Task: estimate the RPBE//r²SCAN+rVV10 result for the etch step (*N)2(*NH)Zr(NH2) + HF(g) + H2O(g) → (*N)2(*NH)ZrF + H2O(g) + NH3(g) (HF replacing NH2, with H2O as the proton's relay; Zr in place of the reacting Si atom; the site also has a dative bond to *NH) on β-Si3N4(0001) with a mixed termination of 6.0 NH2 nm⁻² and 6.0 NH nm⁻² (supercell cross-section 1.50 nm²) (remark: r2SCAN+rVV10 missed its lab check on barriers; a barrierless path may exist; a higher saddle may lie on the way; the saddle covers only a later part of the step; the saddle may be that of another motion).
Answer: activation energy relative to an intermediate 0.10 eV, E_TS (relative to separated reactants) -1.60 eV and overall reaction barrier, taken as the greatest climb from any state to a later one on the energy profile including desorption 0.39 eV

Task: estimate the rev-vdW-DF2//r²SCAN+rVV10 result for the reaction Si2H6(g) + H* → Si2H5* + H2(g) (exchange with a surface group; the molecule's Si atom gives one of its own H atoms to the leaving group, and takes the surface's) at a surface Ge atom on H-passivated Ge(001)-(2×1) (periodic surface cell, 2.56 nm²) (remark: not checked against measurements).
Answer: ΔE‡ (from the adsorbed state) 2.09 eV, TS energy vs. separated reactants 1.74 eV, reverse activation energy from the adsorbed products 2.28 eV and energetic span of the reaction path, desorption included (largest rise from any state to a later one) 2.09 eV

Task: estimate the r²SCAN+rVV10 result for the reaction O-H* + O-GeCl3* → (O)2GeCl2* + HCl (later ligand exchange; following O-H* + GeCl4 → O-GeCl3* + HCl; the grafted Ge is bonded to one O of the surface) on amorphous SiO2 with an areal OH density of 4.1 groups/nm² (periodic surface cell, 1.45 nm²) (remark: this method missed its lab check on barriers; a higher saddle may lie on the way; one patch of a glass that a learned potential made).
Answer: forward reaction barrier, E_a,fwd 1.23 eV and reverse activation energy from the adsorbed products 0.81 eV

Q: What does rev-vdW-DF2//r²SCAN+rVV10 give for the reaction Si-H* + Sn(iPr)(NMe2)3 → Si-Sn(iPr)(NMe2)2* + HNMe2 (ligand exchange on a hydrogen-ended surface) on H:Si(100)-2×1 with both atoms of every dimer singly terminated (slab area 1.18 nm² per cell) (remark: not checked against measurements)?
A: The intrinsic activation energy (adsorbed state to transition state) is 0.30 eV, the energy of the transition state with respect to the infinitely separated reactants is -0.39 eV and the reverse activation energy relative to the adsorbed products is 0.25 eV.

Q: What does r²SCAN+rVV10 give for the ligand transfer O* + WOF4 → O-WOF3* + F*, which hands F to a top Hf atom (originally bonded to 6 O) on bare monoclinic HfO2(-111) (1.31 nm² cell) (remark: not checked against measurements; a higher saddle may lie on the way; the saddle covers only part of the step; the saddle may be that of another motion)?
A: The barrier height measured from the adsorbed state is 0.44 eV, the E_TS relative to the separated reactants is -2.90 eV and the reverse barrier is 0.17 eV.

Task: estimate the RPBE//r²SCAN+rVV10 result for the etch step (*Ge)2(*GeH)Si(OH) + HF(g) + HF(g) → (*Ge)(*GeH)SiF(OH) + *GeH + HF(g) (HF breaking the Si-Ge back bond, with a second HF as the proton's relay) on Si0.5Ge0.5(100) with Si–OH and Ge–H on every dimer, alternating between the two sides of the row (Si center, neighbors before reaction O (1.66 Å), Ge (2.39 Å), Ge (2.39 Å) and Ge (2.46 Å), scission of the 2.39 Å bond, 1.22 nm² cell) (remark: r2SCAN+rVV10 missed its lab check on barriers; one random arrangement of the alloy).
Answer: barrier height ΔE‡ above the adsorbed pre-reaction complex 1.56 eV, E_TS (relative to separated reactants) 0.90 eV and reverse activation energy relative to the adsorbed products 1.05 eV

Q: What does rev-vdW-DF2//r²SCAN+rVV10 give for the reaction H2S → SH* + H* (dissociative adsorption) on bare rutile TiO2(110) (1.15 nm² cell) (remark: r2SCAN+rVV10 missed its lab check on barriers; sensitive to the slab's thickness)?
A: The ΔE‡ (from the adsorbed state) is 0.14 eV, the TS energy vs. separated reactants is -0.59 eV and the reverse barrier is 0.27 eV.